Calculations on MoTa$_{3}$O$_{8}$ [Immm, orthorhombic] (at 20 GPa) with DFT (r2SCAN) yield a DOS near E$_{F}$ (about ±0.4 eV) of 0.210 states/eV per atom, a DOS spin polarization near E$_{F}$ of -29.04 % and a highest spin moment of any atom of 1.871 μ_B.